Computed values

1. Sn2Ge2SSe3 in R3m, +0.75% uniaxial strain along [11-20]: r²SCAN avg. transverse strain ε$_{T}$ -0.373 %
2. anatase hafnia in I4$_{1}$/amd, #141, +1% uniaxial strain parallel to [001]: r²SCAN avg. transverse strain ε$_{T}$ -0.309 %
3. Cd1 Hg5 Te6 in P3m1, #156, +0.8% uniaxial strain parallel to [0001]: r²SCAN avg. transverse strain ε$_{T}$ -0.225 %
4. TaNbCuAl3 in R3m, -2% uniaxial strain along [1-100]: r²SCAN avg. transverse strain ε$_{T}$ 0.380 %
5. chalcopyrite CuBS$_{2}$, -1% uniaxial strain parallel to [110]: r²SCAN avg. transverse strain ε$_{T}$ 0.252 %
6. ordered ZnS$_{0.5}$Te$_{0.5}$ in P3m1, #156, +3% uniaxial strain parallel to [11$\bar{2}$0]: HSE avg. transverse strain ε$_{T}$ -0.829 %
7. InGa5B2Sb8 in R3m, -1% uniaxial strain along [11-20]: r²SCAN avg. transverse strain ε$_{T}$ 0.217 %
8. tetragonal Mn$_{3}$Ga, +1% uniaxial strain parallel to [001]: r²SCAN avg. transverse strain ε$_{T}$ -0.276 %
9. CsRbGeCl4 in I4mm, -1% uniaxial strain along [110]: HSE avg. transverse strain ε$_{T}$ 0.322 %
10. ordered Mg$_{0.5}$Zn$_{0.5}$O in P$\bar{4}$m2, #115, -1% uniaxial strain parallel to [001]: r²SCAN avg. transverse strain ε$_{T}$ 0.426 %
11. 2H-indium(III) arsenide, -1.6% uniaxial strain parallel to [0001]: r²SCAN avg. transverse strain ε$_{T}$ 0.353 %
12. delafossite ScCuO$_{2}$ in R$\bar{3}$m, #166, -2.4% uniaxial strain parallel to [0001]: r²SCAN avg. transverse strain ε$_{T}$ 0.919 %
13. Ga1 In1 N3 Sc1 in P3m1, #156, +1.5% uniaxial strain parallel to [0001]: r²SCAN avg. transverse strain ε$_{T}$ -0.265 %
14. Cs1 K1 Na1 Sb1 in P$\bar{3}$m1, #164, -1.5% uniaxial strain parallel to [11$\bar{2}$0]: HSE avg. transverse strain ε$_{T}$ 0.514 %
15. wurtzite silicon carbide, -4.5% uniaxial strain parallel to [0001]: r²SCAN avg. transverse strain ε$_{T}$ 0.430 %
16. Hf1 Se1 Te1 in P3m1, #156, +3.6% uniaxial strain parallel to [11$\bar{2}$0]: r2SCAN+D3(BJ) avg. transverse strain ε$_{T}$ -0.695 %